Computed values

## Si–N bond cleavage in SiF₃-NHSi(CH₃)₃ (a cluster model of SiCN) by F⁻ in aqueous solution, explicit solvation by 3 further H2O, 1 mol dm⁻³ etchant, by an associative mechanism
B3LYP-D4/C-PCM results
remark: this method missed its lab check; ωB97M-V's Si-N barriers are far below those from measured etch rates
increase in Gibbs energy at 25 °C across the pair of points setting the barrier in ωB97M-V: 48.0 kJ/mol

## amorphous 2:1:3 indium-gallium-zinc oxide, In atom (bonded to 5 O; 3.66 Å from the defect) at interstitial H (charge +1; as a hydroxyl; nearest metals Zn at 2.4 Å, In at 2.7 Å, In at 2.7 Å, Zn at 2.9 Å and Zn at 3.0 Å)
HSE06 on r²SCAN geometries results
remark: such values missed their lab check, which had only other elements; a learned potential made the glass; the sign means little, as η is near 1
QCC C_Q for In-115: 126 MHz

## AlN(101̄0) (clean surface), etch step *Al + *NH2 + HBr(g) → *Al-Br + NH3(g) (HBr turning NH2 into NH3; once the site has reacted with 2 HBr), supercell cross-section 0.93 nm²
HSE06-D3(BJ)//r²SCAN+rVV10 results
remark: not checked against measurements
E_ads = E(surface + reactant) − E(surface) − E(reactant): -0.99 eV
E_rxn (non-interacting products minus non-interacting reactants): 0.69 eV

## α-cristobalite SiO2(101) with 4.9 single silanols per nm², reaction O-H* + Mn(MeCp)(CO)3 → O-Mn(CO)3* + MeCpH (first ligand exchange), 1.63 nm² cell
rev-vdW-DF2//r²SCAN+rVV10 results
remark: r2SCAN+rVV10 missed its lab check on barriers; a higher saddle may lie on the way
surface reaction barrier from the adsorbed reactant, E_act: 2.15 eV
E_TS relative to separated reactants: 1.45 eV
reverse activation energy from the adsorbed products: 0.46 eV
energetic span δE, max(E_j − E_i) with state j after state i, desorption included: 2.48 eV

## gaseous BiPh2, name: diphenylbismuth
G0W0@ωB97X-D3(BJ)//ωB97X-D3(BJ) results
remark: not checked against measurements
binding energy of occupied level 1, counted from the highest, with levels of like energy grouped: 7.1 eV
binding energy of occupied level 2, counted from the highest, with levels of like energy grouped: 8.9 eV
binding energy of occupied level 3, counted from the highest, with levels of like energy grouped: 9.1 eV
binding energy of occupied level 4, counted from the highest, with levels of like energy grouped: 9.3 eV
binding energy of occupied level 5, counted from the highest, with levels of like energy grouped: 9.5 eV
binding energy of occupied level 6, counted from the highest, with levels of like energy grouped: 10.0 eV

## a bilayer of GaSe-type GaInS2 (S-In-Ga-S from the bottom) on SnS2 in AbC BccB stacking, sites lettered from the bottom, anions in capitals, strained to a common lattice
rev-vdW-DF2 with spin-orbit coupling results
remark: not checked against measurements
E_VBM − E_vac (top-side vacuum, k at 0.28 of Γ→K): -6.257 eV
proportion of the valence-band-edge state localised in layer 1 from the bottom: 18 %
proportion of the valence-band-edge state localised in layer 2 from the bottom: 82 %
conduction band minimum at M relative to the top vacuum level: -5.134 eV
contribution of layer 1 from the bottom to the conduction band minimum: 97 %
contribution of layer 2 from the bottom to the conduction band minimum: 3 %

## Ru [P63/mmc], ordered alloy with Sc on 1 of 16 Ru sites, neutral Ru15Sc cell of symmetry P-6m2, in tension along [0001], other stresses relaxed
RPBE results
true axial stress σ_t under 13.7% tensile strain: 28.0 GPa
true axial stress σ_t under 15% tensile strain: 27.9 GPa
true axial stress σ_t under 17.5% tensile strain: 27.3 GPa

## monoclinic HfO₂, Sn–Y defect pair (Sn(Hf)–Y(Hf)), charge 0, spin 1/2, about C1 symmetry, nucleus: O with 3 Hf at 2.05 to 2.13 Å, 2.74 Å from the atom with the most spin
HSE06 results
remark: the sign means little, as η is near 1
¹⁷O quadrupolar coupling constant C_Q: -0.64 MHz
asymmetry parameter of the electric-field-gradient (EFG) tensor: 0.98

## C on Te's site beside a vacancy of Te in the same plane in free-standing monolayer 2H-MoTe2
r²SCAN+rVV10 results
remark: such values missed their lab check
(+1/0) level relative to the valence band maximum: -0.15 eV
donor ionization energy (+1/0): 1.32 eV
(+1/0) charge transition level relative to the vacuum level: -5.23 eV
acceptor ionization energy (0/−1): 0.78 eV
(0/−1) level's depth below the conduction band minimum: 0.40 eV
(0/-1) charge transition level relative to the vacuum level: -4.30 eV

## Ta [Im-3m], Sc on Ta's site at the 1/2⟨111⟩ 71° mixed dislocation, Burgers vector 1/2⟨111⟩, line along ⟨111⟩, glide plane (110), one defect per 8.5 Å of line
RPBE on PBEsol geometries results
remark: the same calculation in r2SCAN missed its lab check
defect–dislocation binding energy, positive for attraction: 0.57 eV

## the reaction Si2H6* → 2 SiH3* on Rh(111) precovered with 1.9 acac per nm², 1.57 nm² cell, acac: acetylacetonate
rev-vdW-DF2 results
remark: not checked against measurements; an adsorbed state may be short-lived; only a state on top of the layer, and a chemisorbed one may have been missed; it may split as it lands
energy of reaction with all species adsorbed separately: -3.76 eV

## a free-standing (101) film of 6 cation layers cut from anatase (I41/amd) TiO2, 2×1 cell, bare, doped with 1 Al for Ti and 1 F for O per 39 Å² cell, dopants in the second cation layer
r²SCAN+rVV10 results
remark: not checked against measurements
smallest Al-to-F distance r_min: 1.88 angstrom
mean per-bond change in bond vector at large distances from the dopants: 0.01 angstrom

## ordered AlSb₀.₁₂₅As₀.₈₇₅ [F4̄3m, No. 216], Ir dopant on an Al site (Ir(Al)), ordered alloy, 16e Wyckoff site, mixed As3Sb1 coordination shell, average bond length 2.49 Å
HSE06 results
remark: spin-orbit coupling matters here, and is left out; less sure for a partly filled d or f shell; a charge may not be stable
(+2/+1) level relative to the valence band maximum: 0.13 eV
(+2/+1) level's depth below the conduction band minimum: 1.54 eV

## monoclinic ZrO₂ [P2₁/c, No. 14], Si–O defect pair (Si(Zr)–Oᵢ), charge +1, spin 1/2, about C1 symmetry, nucleus: Zr with 8 O at 2.04 to 2.71 Å, 2.71 Å from the atom with the most spin
PBEsol on HSE06 geometries results
remark: the isotropic part is numerically unsure by about 3 MHz; the isotropic part lacks core polarization
⁹¹Zr isotropic hyperfine coupling constant: 1.40 MHz

## indium zinc oxide (amorphous, 2 In per 1 Zn), O atom (bonded to 3 In; 3.84 Å from the defect) at interstitial H (charge -1; as a hydroxyl; nearest metals Zn at 2.4 Å, Zn at 2.5 Å, Zn at 2.5 Å, Zn at 2.6 Å and In at 3.0 Å)
HSE06 on r²SCAN geometries results
remark: such values missed their lab check; a learned potential made the glass; it may ionize in a larger cell; metals trap two of the electrons, and in HSE06 such forms are almost never as stable as charge +1
oxygen-17 quadrupolar coupling C_Q: 4.71 MHz

## added Ir atom in a-Si₄O₅N₂, averaged over the lowest-energy site in each cell
r2SCAN results
remark: not checked against measurements; a learned potential made the glass
(+1/0) level relative to the valence band maximum: 1.12 eV
acceptor ionization energy (0/−1): 2.74 eV

## MgO [Fm-3m], Rh on Mg's site, in its lowest form at each charge
HSE06 results
remark: the supercell may bias an open shell's anisotropy; not checked against measurements
biaxial strain coefficient of the defect formation energy ((001) plane, tensile positive), lowest value over all orientations, charge state 0: -93 meV/%
upper bound over defect orientations of the formation energy change per unit tensile biaxial strain in the (001) plane, defect charge 0: 31 meV/%
strain derivative of the defect formation energy for uniaxial stress along [110] (tensile strain positive), charge state 0, minimum over defect orientations: -45 meV/%
maximum ∂E_form/∂ε over orientations, uniaxial tension along [110] with lateral relaxation, charge state 0: 15 meV/%

## C [Fd-3m], Pd on C's site, net spin 2 μB at charge 0 and 3 μB at charge -1
HISS results
remark: the spin is unsure
ΔQ in the one-dimensional configuration coordinate diagram (0/-1): 1.09 amu^½ Å
maximum atomic displacement between charge states 0 and -1: 0.11 angstrom

## aqueous [Ce(H2PO4)2(H2O)6]⁺, square antiprismatic, doublet, ligand bound by 2 phosphoryl O, protonated at phosphoryl O ×4; ligand, in any protonation state: phosphate
ωB97M-V/SMD//B3LYP-D4 with 12 explicit outer waters results
total intrinsic atomic orbital (IAO) charge on the outer waters: 0.28 e

## SiH₄ on Si-terminated tetragonal WSi₂(112) in the presence of preadsorbed tungsten (18.5 × 10¹⁴ atoms/cm²), cell cross-section 1.24 nm^2
rev-vdW-DF2 results
remark: this method missed its lab check on clean surfaces; an adsorbed state may be short-lived; it may split as it lands; the layer is metastable; it binds differently on the clean surface
ΔE_ads relative to the clean surface (positive = weaker adsorption): -2.51 eV

## rearrangement of Hf(NH)Br₄* into Hf(HBr)NBr₃* on the Hf/N termination of HfN(100)
RPBE//rev-vdW-DF2 results
remark: this method puts whole depositions too far uphill
energy of reaction with all species adsorbed separately: 2.22 eV

## ZnTe [F-43m], vanadium (V, which isn't a vacancy) on Zn's site
r²SCAN+rVV10 results
nearest-neighbour distance d_NN of V (neighbour: Te), charge +1: 2.66 angstrom
vanadium displacement from the lattice site in the +1 charge state: 0.09 angstrom
nearest-neighbour distance d_NN of V (neighbour: Te), charge 0: 2.71 angstrom
vanadium displacement from the lattice site in the 0 charge state: 0.12 angstrom
nearest-neighbour distance d_NN of V (neighbour: Te), charge -1: 2.69 angstrom
vanadium displacement from the lattice site in the -1 charge state: 0.10 angstrom

## 4H-SiC [P6₃mc, No. 186], Ge–vacancy defect pair (Ge(Si)–v(C)), on a hexagonal Si lattice site and a quasi-cubic C lattice site, total spin moment 1 μB in the +1 charge state and 0 μB in the 0 charge state
HSE06 results
remark: such values missed their lab check
Franck–Condon relaxation energy in charge state +1 after a vertical transition from charge state 0: 0.67 eV
Huang–Rhys factor in charge state +1, starting from the geometry of charge state 0: 18
effective harmonic phonon energy of the q = +1 potential energy curve in the +1/0 configuration coordinate diagram: 35 meV
Franck–Condon relaxation energy in charge state 0 after a vertical transition from charge state +1: 0.64 eV
Huang–Rhys factor in charge state 0, starting from the geometry of charge state +1: 16
effective harmonic phonon energy of the q = 0 potential energy curve in the +1/0 configuration coordinate diagram: 37 meV

## first intermediate in the aqueous cleavage of the Si-N bond of Si(NHSiH3)2(NH2)-NHSiH3 (a cluster model of silicon nitride) by two HF, 3 further explicit waters, etchant at 1 mol/L, its parts already together, associative path; at this point: adduct
ωB97M-V/SMD//B3LYP-D4 results
Wiberg bond order (WBO) of the silicon–nitrogen bond to the leaving group: 0.70
intrinsic atomic orbital (IAO) charge on the Si center: 1.75 e
leaving-nitrogen IAO charge: -1.16 e
Wiberg bond order of the new Si–F bond: 0.43